Compound	System	Theory	Remark	Result
Si-site Co at the coherently matched interface of TiSi₂(001) (C54 structure) with SiO₂(0001) (α-quartz, O termination)	substituting on the most open Si site, one solute atom per 0.59 nm², matched at 1:1 surface cells, rotated by 0.1°, SiO2 strained by -2.9% and -3.4%, with a the shortest axis and c the longest	r2SCAN	not checked against measurements; an idealized interface, with no sites tried inside the SiO2	segregation energy E_seg (zero: solute substituting in bulk TiSi₂, negative: bound) -1.12 eV
TiSi₂ (Strukturbericht C54), (113) twin boundary, Co on Si site	A = 0.72 nm² per solute, unit cell set with c > b > a	RPBE	not checked against measurements	E_seg,min (from a substitutional site in bulk TiSi₂, negative if bound) -2.41 eV
Mo substituting for Si at the coincidence interface of C54 TiSi2(001) with Si-terminated 3C-SiC(111)	one solute atom per 0.59 nm², matched at 3:7 surface cells, rotated by 10.7°, SiC strained by 1.6% and 1%, with a the shortest axis and c the longest	r2SCAN	not checked against measurements; an idealized interface, with no sites tried inside the SiC	E_seg,min (from a substitutional site in bulk TiSi₂, negative if bound) -2.80 eV
substitutional Co on a Ti site at the C54 TiSi₂(001)/bilayer graphene coincidence interface	one solute per 0.59 nm², 1:4 surface-cell ratio, relative rotation 0.1°, graphene under -2.8% and -3.4% strain, lattice constants a < b < c	rev-vdW-DF2	not checked against measurements; an idealized interface, with no sites tried inside the graphene	E_seg,min (from a substitutional site in bulk TiSi₂, negative if bound) -1.08 eV